Simulation summary

crystal; symmetry; system; functional; remark; surface energy per unit area [J/m²]
TiSn15Te16(02-21); Im-3m; -; r²SCAN+rVV10; -; 0.35
Ag4HgSi2S7(010); Cc; -; r²SCAN; -; 0.38
Mg2ZnSe2S(010); Cmc21; -; r²SCAN; -; 0.49
Ca2Mn3O8(100); C2/m; -; r²SCAN+U; -; 1.12
HgGeSb2(112); I-42d; -; r²SCAN+rVV10; -; 0.48
Ag3BiSe3(11-20); R3c; -; r²SCAN+rVV10; -; 0.44
Cs4BaI6(21-31); R-3c; -; r²SCAN+rVV10; -; 0.21
Al11O15N(001); P1; -; r²SCAN+rVV10; may be polar; 1.93
Ag4(SO4)Te; P213; (100) surface; r²SCAN; -; 0.32
NdZn(110); Pm-3m; -; r²SCAN; -; 0.94
Ag2CdS2(010); P21/c; -; r²SCAN+rVV10; -; 0.41
Bi2GeTe4(11-20); R3m; -; r²SCAN+D4; -; 0.50
Ti2GaAl(221); P4/mmm; -; r²SCAN; -; 2.00
BaWTeO5F2(012); P21/c; -; r²SCAN; -; 0.52
TlNdTe2; R-3m; (10-17) surface; r²SCAN+rVV10; -; 0.42
BaY2O2; I4/mmm; (107) surface; r²SCAN+rVV10; -; 0.81
NbCuAl2; P4/mmm; (100) surface; r²SCAN; -; 2.15
Ag8Zn3CoSc4F28(01-1); P-1; -; r²SCAN; -; 0.47
TiCu2P; I41/amd; (001) surface; r²SCAN; -; 1.42
Ag2Ga2Se3S(001); C2; -; r²SCAN+rVV10; -; 0.54
AgZnGaS3(105); I-42d; -; r²SCAN; -; 0.49
MgRh2Ge(331); Fm-3m; -; r²SCAN+rVV10; -; 1.75
Hf3Ni3Sb4(211); I-43d; spin polarisation off; r²SCAN+rVV10; may be polar; 1.61
CeCu4Al; Cmmm; (110) surface; r²SCAN; -; 1.36
Ti(NO3)4(11-1); P21/c; -; r²SCAN+rVV10; -; 0.14
ZrTiZn2(103); P4/mmm; -; r²SCAN; -; 2.08
CsLuCdTe3(010); Cmcm; -; r²SCAN+rVV10; -; 0.29
MgCN2(110); I-42d; -; r²SCAN+rVV10; -; 0.62
Co14Cu(001); P42/mnm; -; r²SCAN; -; 2.20
4H-SnS2(10-10); -; -; r²SCAN+rVV10; -; 0.57
Tm4Rh7Ge6(111); Im-3m; -; r²SCAN; -; 1.61
Hf2SnN MAX phase(10-12); -; -; GGA-PBEsol; -; 1.62